Computed values

r2SCAN+rVV10 predicts that a vacuum-separated Hf₀.₅Zr₀.₅O₂ (100) slab containing 7 cation layers and constructed from the monoclinic structure (space group P21/c) (plane-by-plane Hf/Zr ordering, uncovered surfaces) (remark: not checked against measurements) has a σ_surf along the 5.21 Å cell vector (tension-positive convention) of 1.88 N/m, a surface stress τ transverse to the 5.21 Å unit-cell edge (τ > 0 tensile) of 1.57 N/m and an absolute shear surface stress along the 5.21 Å lattice vector of 2.63 N/m.